Calculated properties

Crystal & Space group & System & Theory & Remark & Result \\
\hline
Si$_2$Zr & #63 & suspended 0.42 nm diameter [100]-oriented nanowire, ZrSi$_2$ per period, 3 atoms in total & RPBE on rescaled r2SCAN geometries & another spin state competes & largest atomic magnetic moment 0.73 μB; lowest atomic magnetic moment (negative if opposed to the largest) -0.01 μB; net sum of the atomic magnetic moments (per 3-atom cell) 0.73 μB \\
IrSi & Pnma & cleavage on the (010) plane, MnP-type structure, axes b < a < c, cut between atomic planes 1.63 Å apart, with Ir and Si outermost on both sides & r2SCAN meta-GGA & r2SCAN probably overstates the clean faces' magnetism & largest atomic magnetic moment (at a rigid opening of 2.6 Å) 0.19 μB; largest atomic magnetic moment (at a rigid opening of 3.6 Å) 0.24 μB; largest atomic magnetic moment (rigidly separated, far apart) 0.25 μB \\
Si$_2$Ti & #70 & suspended 1.28 nm diameter [001]-oriented nanowire, crystal axes a, b, c in increasing length, each repeating unit containing 78 atoms as Ti$_{26}$Si$_{52}$ & r2SCAN meta-GGA & partly reconstructed from the ideal cut; magnetic here, unlike the bulk, perhaps spuriously; functionals differ widely on its moments & largest atomic magnetic moment 0.64 μB; lowest atomic magnetic moment (negative if opposed to the largest) -0.62 μB; net sum of the atomic magnetic moments (per 78-atom cell) 0.64 μB \\
TaP & I41md & free-standing 0.57 nm thick (001) film, 4 atomic layers, unlike faces with the top one Ta-terminated, with 9 H atoms/nm² adsorbed in an ordered layer on the top face & r2SCAN meta-GGA & the relaxation wasn't fully converged; magnetic here, unlike the bulk, perhaps spuriously; functionals differ widely on its moments & largest atomic magnetic moment 0.27 μB; lowest atomic magnetic moment (negative if opposed to the largest) -0.01 μB; net sum of the atomic magnetic moments (per 5-atom cell) 0.34 μB \\
HfN & Fm-3m & free-standing 1.17 nm thick (111) film, 9 atomic layers, both faces Hf-terminated & r2SCAN meta-GGA & magnetic here, unlike the bulk, perhaps spuriously; functionals differ widely on its moments & largest atomic magnetic moment 0.35 μB; lowest atomic magnetic moment (negative if opposed to the largest) -0.03 μB; net sum of the atomic magnetic moments (per 9-atom cell) 0.68 μB \\
OsSi & #221 & suspended 0.94 nm diameter [100]-oriented nanowire, Os$_8$Si$_8$ per period, 16 atoms in total & r2SCAN meta-GGA & magnetic here, unlike the bulk, perhaps spuriously; functionals differ widely on its moments; its moments gain little, and may vanish with more k-points & largest atomic magnetic moment 0.13 μB; lowest atomic magnetic moment (negative if opposed to the largest) -0.01 μB; net sum of the atomic magnetic moments (per 16-atom cell) 0.80 μB \\
Co & #225 & suspended 0.99 nm diameter [110]-oriented nanowire, 18 atoms per period & r2SCAN on rescaled PBEsol geometries & a lower magnetic state may have been missed & largest atomic magnetic moment 1.98 μB; lowest atomic magnetic moment (negative if opposed to the largest) 1.84 μB; net sum of the atomic magnetic moments (per 18-atom cell) 34.14 μB \\
Rh & #225 & (311) cleavage, cleaved between atomic layers spaced 1.15 Å apart & r2SCAN meta-GGA & r2SCAN probably overstates the clean faces' magnetism & largest atomic magnetic moment (at a rigid opening of 1.4 Å) 0.46 μB; largest atomic magnetic moment (at a rigid opening of 1.9 Å) 0.62 μB; largest atomic magnetic moment (at a rigid opening of 2.6 Å) 0.70 μB; largest atomic magnetic moment (at a rigid opening of 3.6 Å) 0.71 μB; largest atomic magnetic moment (rigidly separated, far apart) 0.70 μB \\
AsNb & #109 & freestanding (112) thin film (t = 1.13 nm), 10 atomic planes, different top and bottom terminations (top: Nb), ordered array of 3.2 Cl adatoms per nm² on the upper surface & r2SCAN meta-GGA & magnetic here, unlike the bulk, perhaps spuriously; functionals differ widely on its moments & largest atomic magnetic moment 0.74 μB; lowest atomic magnetic moment (negative if opposed to the largest) -0.03 μB; net sum of the atomic magnetic moments (per 21-atom cell) 2.42 μB \\
AlN & #186 & (10$\bar{1}$0) cleavage with Ge replacing Al atoms at the fracture plane, WZ phase, Ge coverage of the plane 1.62 nm⁻² = 1 per 4 primitive surface cells, cell charge q = 0, interlayer distance at the cut 1.79 Å, both surfaces Al–N terminated & r2SCAN meta-GGA & - & largest atomic magnetic moment (at a rigid opening of 0.25 Å) 0.24 μB; largest atomic magnetic moment (at a rigid opening of 0.45 Å) 0.26 μB; largest atomic magnetic moment (at a rigid opening of 0.65 Å) 0.27 μB; largest atomic magnetic moment (at a rigid opening of 0.9 Å) 0.28 μB; largest atomic magnetic moment (at a rigid opening of 1.4 Å) 0.28 μB; largest atomic magnetic moment (at a rigid opening of 2.2 Å) 0.27 μB \\
Fe & Im-3m & cleavage through a sheet of Si on Fe sites in the (100) plane, 3.22 Si per nm² or 1 per 4 primitive cells of the plane, neutral cell, cut between atomic planes 1.39 Å apart & GGA-PBEsol & - & largest atomic magnetic moment (at a rigid opening of 0.25 Å) 2.39 μB; largest atomic magnetic moment (at a rigid opening of 0.45 Å) 2.52 μB; largest atomic magnetic moment (at a rigid opening of 0.65 Å) 2.59 μB; largest atomic magnetic moment (at a rigid opening of 0.9 Å) 2.63 μB; largest atomic magnetic moment (at a rigid opening of 1.4 Å) 2.78 μB; largest atomic magnetic moment (at a rigid opening of 2.2 Å) 2.89 μB \\
Nb & #229 & suspended 0.46 nm diameter [100]-oriented nanowire, 3 atoms per period & RPBE on rescaled r2SCAN geometries & functionals differ widely on its moments & largest atomic magnetic moment 0.00 μB \\